DFT results

* (101) V4W3 surface in I4/mmm, tetragonal, 9.1 Å film: r2SCAN meta-GGA surface energy 3.43 J/m2
* Ca3Au4Ge2 in C2/m: optB88-vdW (remark: doubtful: it includes the strain energy of another functional's geometry) energy of formation -0.74 eV/atom
* SrLaAuSTe2 in Cmcm, orthorhombic, point defect K_Sr, 1 in 6: PBEsol+D3 (remark: doubtful: it includes the strain energy of another functional's geometry) substitution energy 2.77 eV
* Fr2PdAs in Amm2, orthorhombic: r2SCAN meta-GGA calculated band gap 0.00 eV